a calculation of effective masses (r2SCAN on HSE06's structure, without spin-orbit coupling) predicts that BiGeAsO6 in P312 has a ⟨mh*⟩ of 0.61 mₑ, an electron density-of-states effective mass of 0.44 mₑ, a lightest principal electron mass of 0.39 mₑ, an electron effective mass in the heaviest direction of 0.62 mₑ, a vertical energy gap from the conduction band edge to the next band up of 1.27 eV and a valence-band DOS effective mass of 0.97 mₑ.
a calculation of effective masses (r2SCAN on HSE06's structure, without spin-orbit coupling) predicts that Zn2SeS in Cmmm has a ⟨mh*⟩ of 1.17 mₑ, an electron density-of-states effective mass of 0.174 mₑ, a lightest principal electron mass of 0.165 mₑ, an electron effective mass in the heaviest direction of 0.187 mₑ, a vertical energy gap from the conduction band edge to the next band up of 1.21 eV and a valence-band DOS effective mass of 1.607 mₑ.
r2SCAN, averaged at 300 K gives LuScB2O6 in P2/c a ⟨mh*⟩ of 1.87 mₑ.
r2SCAN, averaged at 300 K predicts that AlGa3S4 in P2_1/m has a ⟨mh*⟩ of 0.76 mₑ.
r2SCAN, averaged at 300 K gives SnSe (stannous selenide) in Ama2 a ⟨mh*⟩ of 0.30 mₑ. Measurements on SnSe (orthorhombic, Pnma) find a hole mass of 0.15 m_e (density-of-states).
r2SCAN+rVV10, averaged at 300 K gives NaGe2HO in P-3m1 a ⟨mh*⟩ of 0.51 mₑ.
r2SCAN, averaged at 300 K predicts that rock-salt manganese monoselenide has a ⟨mh*⟩ of 0.38 mₑ.
a calculation of effective masses (r2SCAN on HSE06's structure, without spin-orbit coupling) predicts that SrBa2AsN in Ama2 has a ⟨mh*⟩ of 0.37 mₑ, an electron density-of-states effective mass of 0.55 mₑ, a lightest principal electron mass of 0.34 mₑ, an electron effective mass in the heaviest direction of 1.46 mₑ, a vertical energy gap from the conduction band edge to the next band up of 0.21 eV and a valence-band DOS effective mass of 0.40 mₑ.
r2SCAN, averaged at 300 K predicts that Cu2BeSiSe4 in I-4 has a ⟨mh*⟩ of 0.73 mₑ.
r2SCAN, averaged at 300 K predicts that NaSrSb in P-62m has a ⟨mh*⟩ of 0.53 mₑ.
a calculation of effective masses (r2SCAN on HSE06's structure, without spin-orbit coupling) gives Li8GeO6 in C2 a ⟨mh*⟩ of 4.66 mₑ, an electron density-of-states effective mass of 0.68 mₑ, a lightest principal electron mass of 0.63 mₑ, an electron effective mass in the heaviest direction of 0.78 mₑ, a vertical energy gap from the conduction band edge to the next band up of 1.48 eV and a valence-band DOS effective mass of 10.05 mₑ.
a calculation of effective masses (r2SCAN on HSE06's structure, without spin-orbit coupling) gives BeGeN2 in P-4m2 a ⟨mh*⟩ of 0.86 mₑ, an electron density-of-states effective mass of 0.45 mₑ, a lightest principal electron mass of 0.31 mₑ, an electron effective mass in the heaviest direction of 0.83 mₑ, a vertical energy gap from the conduction band edge to the next band up of 0.21 eV and a valence-band DOS effective mass of 0.95 mₑ.
a calculation of effective masses (r2SCAN on HSE06+D3's structure, without spin-orbit coupling) gives α-TiNBr in Pmmn a ⟨mh*⟩ of 0.39 mₑ, an electron density-of-states effective mass of 1.26 mₑ, a lightest principal electron mass of 0.22 mₑ, a vertical energy gap from the conduction band edge to the next band up of 1.41 eV, a valence-band DOS effective mass of 1.14 mₑ and a hole effective mass in the lightest direction of 0.21 mₑ.
r2SCAN, averaged at 300 K predicts that In2Mg3N4 in C2 has a ⟨mh*⟩ of 1.49 mₑ.
r2SCAN, averaged at 300 K gives sillenite-type bismuth silicon oxide a ⟨mh*⟩ of 1.67 mₑ.
r2SCAN, averaged at 300 K predicts that Mg2SrAs2 in P-3m1 has a ⟨mh*⟩ of 0.64 mₑ.
r2SCAN, averaged at 300 K gives PbV2O6 (lead(II) metavanadate) in C2/m a ⟨mh*⟩ of 2.83 mₑ.
r2SCAN, averaged at 300 K predicts that 3R-CuLaO2 has a ⟨mh*⟩ of 3.46 mₑ.
r2SCAN, averaged at 300 K gives ZnFeRbAs2 in I-4m2 a ⟨mh*⟩ of 0.54 mₑ.
r2SCAN+rVV10, averaged at 300 K predicts that CaNaIBr2 in Cmcm has a ⟨mh*⟩ of 1.02 mₑ.
r2SCAN, averaged at 300 K gives Si12O23 in P21 a ⟨mh*⟩ of 0.88 mₑ.
r2SCAN+rVV10, averaged at 300 K gives Hg2WO4 in C2/c a ⟨mh*⟩ of 0.70 mₑ.
r2SCAN+rVV10, averaged at 300 K predicts that In4N2S3 in C2/m has a ⟨mh*⟩ of 0.97 mₑ.
r2SCAN+rVV10, averaged at 300 K predicts that Bi2Cu3K3 in R-3m has a ⟨mh*⟩ of 0.79 mₑ.
r2SCAN+rVV10, averaged at 300 K gives Cu2TeBr6 in R-3 a ⟨mh*⟩ of 4.08 mₑ.
r2SCAN, averaged at 300 K gives VBiPbO5 in P-1 a ⟨mh*⟩ of 2.27 mₑ.
a calculation of effective masses (r2SCAN on HSE06's structure, without spin-orbit coupling) gives AuAgSe in Cmme a ⟨mh*⟩ of 0.39 mₑ, an electron density-of-states effective mass of 0.29 mₑ, a lightest principal electron mass of 0.14 mₑ, an electron effective mass in the heaviest direction of 1.41 mₑ, a vertical energy gap from the conduction band edge to the next band up of 1.11 eV and a valence-band DOS effective mass of 0.48 mₑ.
a calculation of effective masses (r2SCAN on HSE06's structure, without spin-orbit coupling) predicts that InNaS2 in R-3m has a ⟨mh*⟩ of 0.95 mₑ, an electron density-of-states effective mass of 0.96 mₑ, a lightest principal electron mass of 0.38 mₑ, an electron effective mass in the heaviest direction of 0.64 mₑ, a vertical energy gap from the conduction band edge to the next band up of 2.57 eV and a valence-band DOS effective mass of 5.52 mₑ.
r2SCAN+rVV10, averaged at 300 K gives HgK2O2 in I4/mmm a ⟨mh*⟩ of 4.22 mₑ.
r2SCAN+rVV10, averaged at 300 K gives Sn4OSe3 in Pmn2_1 a ⟨mh*⟩ of 0.17 mₑ.
r2SCAN, averaged at 300 K predicts that Ba2YNbO6 (barium yttrium niobate) in Fm-3m has a ⟨mh*⟩ of 2.19 mₑ.
a calculation of effective masses (r2SCAN on HSE06's structure, without spin-orbit coupling) gives Na2Sn2O3 in R32 a ⟨mh*⟩ of 0.36 mₑ, an electron density-of-states effective mass of 4.95 mₑ, a lightest principal electron mass of 1.08 mₑ, an electron effective mass in the heaviest direction of 2.84 mₑ, a vertical energy gap from the conduction band edge to the next band up of 0.59 eV and a valence-band DOS effective mass of 0.45 mₑ.